DFT results

* tantalum selenide Ta₂Se₅ (space group C2/m, No. 12): DFT-PBEsol volume 33.4 Å³ per atom
* Cu2CdGeSe2S2 (space group P1): hybrid DFT (HSE06) calculated band gap 1.36 eV
* magnesium copper phosphide MgCuP (space group P4/nmm, No. 129): RPA@r²SCAN energy relative to the F-43m structure -47.75 meV/atom
* SnSi5 (space group I-4m2), +3.6% uniaxial strain along [110]: DFT-PBEsol lowest optical phonon at the zone centre (negative if imaginary) 82.63 cm⁻¹, mean lattice thermal conductivity at 300 K 36.48 W/(m K), lattice thermal conductivity across the c axis at 300 K 43.14 W/(m K), mean lattice thermal conductivity at 300 K with a single isotope of each element 39.41 W/(m K)